Calculated properties

Compound, System, Theory, Remark, Decadic logarithm of the 25 °C gas pressure in bars, Decadic logarithm of the 100 °C gas pressure in bars, Decadic logarithm of the 400 °C gas pressure in bars
an extra Cl atom in amorphous Mo2C, "mean over cells, most stable site half filled in equilibrium with ideal Cl2 gas", RPBE on rescaled r²SCAN geometries, "not checked against measurements; a site's energy may be too low, if the glass itself settled; a most stable site has a host atom moved to another place, and a lower one may have been missed; the glass itself settled at a site, which makes this unsure; a learned potential made the glass", 56.7, 47.2, 30.4
an extra O atom in amorphous TaC, "mean over cells, most stable site half filled in equilibrium with ideal triplet O2 gas", RPBE on rescaled r²SCAN geometries, "not checked against measurements; the glass itself settled at a site, which makes this unsure; a most stable site has a host atom moved to another place, and a lower one may have been missed; a site's energy may be too low, if the glass itself settled; a learned potential made the glass", -102.7, -80.2, -40.4
an extra Ar atom in amorphous Ta36Si14N50, "mean over cells, most stable site half filled in equilibrium with ideal Ar gas", DFT-r2SCAN, "not checked against measurements; the glass itself settled at a site, which makes this unsure; a most stable site has a host atom moved to another place, and a lower one may have been missed; a learned potential made the glass", 53.5, 44.1, 27.4
one additional Cl atom incorporated in an amorphous Ta₇₅Si₂₅ matrix, "avg. over cells, lowest-energy site occupancy 1/2, equilibrium with Cl₂ (ideal gas)", RPBE on rescaled r²SCAN geometries, "not checked against measurements; a most stable site has a host atom moved to another place, and a lower one may have been missed; the glass itself settled at a site, which makes this unsure; a learned potential made the glass", 49.7, 41.6, 27.3
one additional O atom incorporated in an amorphous Ti₃₅Al₁₅N₅₀ matrix, "averaged over supercells, half-occupancy condition for the most stable site with an ideal triplet O₂ gas", DFT-r2SCAN, "not checked against measurements; a most stable site has a host atom moved to another place, and a lower one may have been missed; a learned potential made the glass", -169.4, -133.4, -69.8